Calculated properties

MnPd3O8 [#10], temperature: 1200 / PET-OMat corrected by r2SCAN, by classical dynamics at 300 K / αL(300 K) from MD with a DFT-corrected MLIP 10.0 ppm/°C
NiGeO3 [#148] / PET-OMat corrected by r2SCAN, by classical dynamics at 300 K / αL(300 K) from MD with a DFT-corrected MLIP 9.4 ppm/°C
Ba3GaO5 [#140] / PET-OMat corrected by r2SCAN, by classical dynamics at 300 K / αL(300 K) from MD with a DFT-corrected MLIP 22.6 ppm/°C